Calculated properties

formula & case & theory & remark & forward barrier Ea,fwd, referenced to the adsorbed reactant [eV] \\
\hline
hfac (hexafluoroacetylacetonate) H-loss step Ir(hfac)(CO)₂* → Ir(CF₃C(O)CC(CF₃)O)(CO)₂* + H* on Ir(111) precovered with 23.0 B per nm² & 1.61 nm² cell, hfac: hexafluoroacetylacetonate & r²SCAN+rVV10//rev-vdW-DF2 & the same calculation in rev-vdW-DF2 missed its lab check on clean surfaces' barriers; the surface itself rearranges; the layer rearranges into a higher form than its reference, and a lower one may exist; the layer has a lower arrangement that the search missed; the search may have missed a lower arrangement of the layer & 2.17 \\